DFT results

We ran PBEsol on CoFeHf<sub>8</sub>Zn<sub>2</sub> (I4/mmm) and found that its mixing energy relative to Hf<sub>4</sub>FeZn and Hf<sub>4</sub>CoZn in the P4/mmm structure is 0.511 meV/atom, its polycrystalline Poisson's ratio ν (Hill average) is 0.302, its polycrystalline longitudinal sound velocity is 4.045 km/s, its transverse elastic wave velocity in the polycrystal is 2.154 km/s and its Θ<sub>D</sub> (elastic) is 273.3 K.